Q: What does DFT-LDA give for Cd2GeSiN4 (space group I-42m) (in the unit cell of Zn2GeSiN4)?
A: The calculated band-gap energy is 1.42 eV.